First-principles data

At the r²SCAN+rVV10 level, RbLiTlSe2 (space group C2/m) shows a modulus of the lithium nuclear quadrupole coupling e²Qq/h of 0.088 MHz, a highest NQR transition frequency for Li of 0.046 MHz, a Tl-site V_zz of 21.5 ×10²¹ V/m² and an EFG asymmetry (Tl) of 0.48.
According to r²SCAN+rVV10, Rb2KAcCl6 (space group P21/c) has a modulus of the potassium nuclear quadrupole coupling e²Qq/h of 0.950 MHz, a highest NQR transition frequency for K of 0.520 MHz, an Ac-site V_zz of 4.17 ×10²¹ V/m² and an EFG asymmetry (Ac) of 0.60.
At the r²SCAN level, ZrTi2Au (space group P42/mmc) shows a modulus of the titanium nuclear quadrupole coupling e²Qq/h of 8.54 MHz and a highest NQR transition frequency for Ti of 1.79 MHz.
According to r²SCAN+rVV10, AsOF (space group P21/c) has a modulus of the oxygen nuclear quadrupole coupling e²Qq/h of 7.33 MHz, a highest NQR transition frequency for O of 2.09 MHz, a F-site V_zz of 15.6 ×10²¹ V/m² and an EFG asymmetry (F) of 0.14.
At the r²SCAN level, CaAcAsH2 (space group Cmcm) shows a modulus of the hydrogen nuclear quadrupole coupling e²Qq/h of 0.0053 MHz and a highest NQR transition frequency for H of 0.0041 MHz.
At the r²SCAN level, MgAu2Ge (space group P21/m) shows a modulus of the germanium nuclear quadrupole coupling e²Qq/h of 28.6 MHz and a highest NQR transition frequency for Ge of 4.72 MHz.
At the r²SCAN+rVV10 level, C13H10BrNO (space group P-1) shows a modulus of the nitrogen nuclear quadrupole coupling e²Qq/h of 3.59 MHz, a highest NQR transition frequency for N of 2.91 MHz, a Br-site V_zz of 73.4 ×10²¹ V/m², an EFG asymmetry (Br) of 0.11, a modulus of the bromine nuclear quadrupole coupling e²Qq/h of 548 MHz and a highest NQR transition frequency for Br of 275 MHz.
According to r²SCAN+U+rVV10, Mn(NH3)2Br2 (space group C2/m) has a modulus of the nitrogen nuclear quadrupole coupling e²Qq/h of 2.84 MHz, a highest NQR transition frequency for N of 2.16 MHz, a Br-site V_zz of -10.1 ×10²¹ V/m², an EFG asymmetry (Br) of 0.21, a modulus of the bromine nuclear quadrupole coupling e²Qq/h of 75.4 MHz and a highest NQR transition frequency for Br of 38.0 MHz.
At the r²SCAN+U level, Na2TiCl4 (space group Pbam) shows a modulus of the titanium nuclear quadrupole coupling e²Qq/h of 25.8 MHz and a highest NQR transition frequency for Ti of 5.15 MHz.
At the r²SCAN+rVV10 level, CsSbBr4 (space group P21/c) shows a modulus of the antimony nuclear quadrupole coupling e²Qq/h of 134 MHz and a highest NQR transition frequency for Sb of 37.8 MHz.
At the r²SCAN level, NiPd2Sb6 (space group P-31m) shows a modulus of the palladium nuclear quadrupole coupling e²Qq/h of 17.9 MHz, a highest NQR transition frequency for Pd of 5.36 MHz, a Sb-site V_zz of 6.86 ×10²¹ V/m², an EFG asymmetry (Sb) of 0.57, a modulus of the antimony nuclear quadrupole coupling e²Qq/h of 90.1 MHz and a highest NQR transition frequency for Sb of 25.6 MHz.
At the r²SCAN+rVV10 level, RbAuS (space group Cmcm) shows a modulus of the sulfur nuclear quadrupole coupling e²Qq/h of 20.2 MHz and a highest NQR transition frequency for S of 10.2 MHz.
According to r²SCAN, K3PtHS2O6Cl2 (space group Cmc21) has a modulus of the sulfur nuclear quadrupole coupling e²Qq/h of 12.7 MHz, a highest NQR transition frequency for S of 6.60 MHz, a Cl-site V_zz of 15.3 ×10²¹ V/m², an EFG asymmetry (Cl) of 0.22, a modulus of the chlorine nuclear quadrupole coupling e²Qq/h of 30.3 MHz and a highest NQR transition frequency for Cl of 15.3 MHz.
According to r²SCAN+rVV10, Ba2IrPdN (space group P4/mmm) has a modulus of the nitrogen nuclear quadrupole coupling e²Qq/h of 2.31 MHz and a highest NQR transition frequency for N of 1.74 MHz.
According to r²SCAN+U, CrZrVO6 (space group P42nm) has a modulus of the zirconium nuclear quadrupole coupling e²Qq/h of 24.9 MHz, a highest NQR transition frequency for Zr of 7.40 MHz, a V-site V_zz of 1.38 ×10²¹ V/m², an EFG asymmetry (V) of 0.79, a modulus of the vanadium nuclear quadrupole coupling e²Qq/h of 1.73 MHz and a highest NQR transition frequency for V of 0.347 MHz.
According to r²SCAN, MgPd2Zn3 (space group C2/c) has a modulus of the palladium nuclear quadrupole coupling e²Qq/h of 40.8 MHz and a highest NQR transition frequency for Pd of 11.3 MHz.
According to r²SCAN, Ca2Pt4InAl3 (space group P-4m2) has a modulus of the indium nuclear quadrupole coupling e²Qq/h of 7.27 MHz and a highest NQR transition frequency for In of 1.21 MHz.
At the r²SCAN level, Cu3SiSe2S2 (space group C2) shows a modulus of the sulfur nuclear quadrupole coupling e²Qq/h of 16.0 MHz and a highest NQR transition frequency for S of 8.01 MHz.
According to r²SCAN, Pt7AuBi2Sb2 (space group I4/mmm) has a modulus of the antimony nuclear quadrupole coupling e²Qq/h of 278 MHz and a highest NQR transition frequency for Sb of 83.5 MHz.
According to r²SCAN, HfCo3B2 (space group P6/mmm) has a modulus of the cobalt nuclear quadrupole coupling e²Qq/h of 29.2 MHz, a highest NQR transition frequency for Co of 6.08 MHz, a B-site V_zz of -0.73 ×10²¹ V/m², an EFG asymmetry (B) of 0.00, a modulus of the boron nuclear quadrupole coupling e²Qq/h of 0.719 MHz and a highest NQR transition frequency for B of 0.360 MHz.
At the r²SCAN level, ZrCrSi (space group P4/nmm) shows a modulus of the chromium nuclear quadrupole coupling e²Qq/h of 1.69 MHz, a highest NQR transition frequency for Cr of 0.844 MHz, a Si-site V_zz of 0.19 ×10²¹ V/m² and an EFG asymmetry (Si) of 0.00.
At the r²SCAN level, Sc8GaS4 (space group I4/m) shows a modulus of the sulfur nuclear quadrupole coupling e²Qq/h of 2.27 MHz and a highest NQR transition frequency for S of 1.19 MHz.
At the r²SCAN level, SrPt2Al2 (space group I4/mmm) shows a modulus of the aluminum nuclear quadrupole coupling e²Qq/h of 1.22 MHz and a highest NQR transition frequency for Al of 0.365 MHz.
According to r²SCAN, InGeIrO6 (space group P-31c) has a modulus of the germanium nuclear quadrupole coupling e²Qq/h of 10.8 MHz, a highest NQR transition frequency for Ge of 1.81 MHz, an O-site V_zz of -8.58 ×10²¹ V/m², an EFG asymmetry (O) of 0.32, a modulus of the oxygen nuclear quadrupole coupling e²Qq/h of 5.31 MHz and a highest NQR transition frequency for O of 1.56 MHz.
At the r²SCAN+U level, VSbF5 (space group C2/c) shows a modulus of the antimony nuclear quadrupole coupling e²Qq/h of 304 MHz and a highest NQR transition frequency for Sb of 83.9 MHz.
According to r²SCAN, ZrIr2Zn (space group P4/mmm) has a modulus of the zinc nuclear quadrupole coupling e²Qq/h of 0.578 MHz and a highest NQR transition frequency for Zn of 0.173 MHz.
At the r²SCAN+U level, NiTcO2 (space group C2/m) shows a modulus of the technetium nuclear quadrupole coupling e²Qq/h of 72.3 MHz and a highest NQR transition frequency for Tc of 12.0 MHz.
According to r²SCAN, Ba2CaZn3F12 (space group R-3m) has a modulus of the calcium nuclear quadrupole coupling e²Qq/h of 4.21 MHz, a highest NQR transition frequency for Ca of 0.902 MHz, a Zn-site V_zz of 4.09 ×10²¹ V/m², an EFG asymmetry (Zn) of 0.17, a modulus of the zinc nuclear quadrupole coupling e²Qq/h of 12.1 MHz and a highest NQR transition frequency for Zn of 3.60 MHz.
According to r²SCAN, CoRuTe4 (space group P21/c) has a modulus of the ruthenium nuclear quadrupole coupling e²Qq/h of 53.6 MHz and a highest NQR transition frequency for Ru of 15.6 MHz.
At the r²SCAN level, Ta4ZnSi (space group I422) shows a modulus of the zinc nuclear quadrupole coupling e²Qq/h of 17.0 MHz, a highest NQR transition frequency for Zn of 5.11 MHz, a Si-site V_zz of 2.66 ×10²¹ V/m² and an EFG asymmetry (Si) of 0.00.
At the r²SCAN level, CaRhRuO6 (space group P-31c) shows a modulus of the oxygen nuclear quadrupole coupling e²Qq/h of 3.33 MHz and a highest NQR transition frequency for O of 0.926 MHz.
According to r²SCAN, MgHf2Zr2 (space group C2/c) has a modulus of the hafnium nuclear quadrupole coupling e²Qq/h of 808 MHz, a highest NQR transition frequency for Hf of 155 MHz, a Zr-site V_zz of 3.32 ×10²¹ V/m², an EFG asymmetry (Zr) of 0.94, a modulus of the zirconium nuclear quadrupole coupling e²Qq/h of 14.1 MHz and a highest NQR transition frequency for Zr of 3.78 MHz.